We ran ωB97M-V without VV10//ωB97X-D3(BJ) on gaseous CoCp2 (name: bis(cyclopentadienyl)cobalt) (remark: a ground state's spin is unsure) and found that its dipole moment is 0.00 D. When gaseous TaH3Cp2 is calculated with PBE0-D3(BJ), the dipole moment is 2.58 D, the HOMO energy is -6.46 eV, the calculated HOMO-LUMO gap is 6.19 eV, the zero-point energy is 507.3 kJ/mol and the standard entropy at 298 K is 399 J/(mol K). We ran ωB97X-D3(BJ) on gaseous Rh(SiH2Cl)CpCl(CO) and found that its dipole moment is 4.96 D. We ran ωB97X-D3(BJ) on gaseous Mo(OSi(NH2)3)(CO)2(NO) and found that its dipole moment is 5.44 D. We ran scalar-relativistic r2SCAN on an isolated pair of neutral Te and Cs atoms (lowest electronic state found, positive if the Cs end is positive) and found that its dipole moment (0.35 Å apart) is 0.49 D, its dipole moment (0.4 Å apart) is 0.75 D, its dipole moment (0.45 Å apart) is 0.36 D, its dipole moment (0.5 Å apart) is -0.33 D, its dipole moment (0.6 Å apart) is 0.90 D and its dipole moment (0.7 Å apart) is -0.03 D. When an isolated neutral Hg–Tl atom pair (lowest-lying state found, taken as positive with the positive pole at Tl) is calculated with scalar-relativistic r2SCAN, the dipole moment (0.45 Å apart) is -0.15 D, the dipole moment (0.5 Å apart) is 0.26 D, the dipole moment (0.6 Å apart) is 0.49 D, the dipole moment (0.7 Å apart) is 0.48 D, the dipole moment (0.8 Å apart) is 0.51 D and the dipole moment (0.9 Å apart) is 0.52 D. When an isolated neutral I–Ba atom pair (lowest-lying state found, taken as positive with the positive pole at Ba) is calculated with scalar-relativistic r2SCAN, the dipole moment (0.35 Å apart) is -0.47 D, the dipole moment (0.4 Å apart) is 0.65 D, the dipole moment (0.45 Å apart) is 0.92 D, the dipole moment (0.5 Å apart) is -0.11 D, the dipole moment (0.6 Å apart) is 0.80 D and the dipole moment (0.7 Å apart) is -0.18 D. When gaseous LuH2 (name: lutetium dihydride) is calculated with ωB97M-V without VV10//ωB97X-D3(BJ), the dipole moment is 2.27 D. When an isolated neutral Li–Mg atom pair (lowest-lying state found, taken as positive with the positive pole at Mg) is calculated with scalar-relativistic r2SCAN, the dipole moment (0.6 Å apart) is 0.39 D, the dipole moment (0.7 Å apart) is 0.23 D, the dipole moment (0.8 Å apart) is -0.05 D, the dipole moment (0.9 Å apart) is -0.37 D, the dipole moment (1 Å apart) is -0.69 D and the dipole moment (1.1 Å apart) is -0.97 D. When an isolated neutral Ar–Ge atom pair (lowest-lying state found, taken as positive with the positive pole at Ge) is calculated with scalar-relativistic r2SCAN, the dipole moment (0.2 Å apart) is -0.12 D, the dipole moment (0.25 Å apart) is -0.76 D, the dipole moment (0.3 Å apart) is -2.61 D, the dipole moment (0.35 Å apart) is -3.87 D, the dipole moment (0.4 Å apart) is -5.32 D and the dipole moment (0.45 Å apart) is -4.53 D. We ran scalar-relativistic r2SCAN on an isolated neutral Ga–Y atom pair (lowest-lying state found, taken as positive with the positive pole at Y) and found that its dipole moment (0.3 Å apart) is 2.59 D, its dipole moment (0.35 Å apart) is 2.44 D, its dipole moment (0.4 Å apart) is 0.50 D, its dipole moment (0.45 Å apart) is 3.39 D, its dipole moment (0.5 Å apart) is 2.81 D and its dipole moment (0.6 Å apart) is 4.01 D. When gaseous Zn(dmamp)2 (dmamp: 1-dimethylamino-2-methyl-2-propoxo) is calculated with PBE0-D3(BJ), the dipole moment is 3.30 D, the HOMO energy is -6.11 eV, the calculated HOMO-LUMO gap is 5.77 eV, the zero-point energy is 1050.3 kJ/mol, the standard entropy at 298 K is 618 J/(mol K) and the harmonic wavenumber of the strongest infrared band is 2999 cm-1. We ran PBE0-D3(BJ) on gaseous Zr(nPr)(NMe2)3 and found that its dipole moment is 1.43 D, its HOMO energy is -5.86 eV, its calculated HOMO-LUMO gap is 5.56 eV, its zero-point energy is 881.4 kJ/mol, its standard entropy at 298 K is 623 J/(mol K) and its harmonic wavenumber of the strongest infrared band is 2967 cm-1. We ran scalar-relativistic r2SCAN on an isolated neutral B–Ag atom pair (lowest-lying state found, taken as positive with the positive pole at Ag) and found that its dipole moment (0.125 Å apart) is -0.74 D, its dipole moment (0.15 Å apart) is -0.80 D, its dipole moment (0.2 Å apart) is -0.03 D, its dipole moment (0.25 Å apart) is 0.96 D, its dipole moment (0.3 Å apart) is 0.53 D and its dipole moment (0.35 Å apart) is -0.01 D. When gaseous Si(CH2Ph)(NMe2)3 is calculated with PBE0-D3(BJ), the dipole moment is 0.98 D, the HOMO energy is -6.00 eV, the calculated HOMO-LUMO gap is 5.72 eV, the zero-point energy is 967.4 kJ/mol, the standard entropy at 298 K is 613 J/(mol K) and the harmonic wavenumber of the strongest infrared band is 1022 cm-1. We ran PBE0-D3(BJ) on gaseous CH2CNH and found that its dipole moment is 1.45 D, its HOMO energy is -6.97 eV, its calculated HOMO-LUMO gap is 6.76 eV, its zero-point energy is 115.3 kJ/mol and its standard entropy at 298 K is 250 J/(mol K).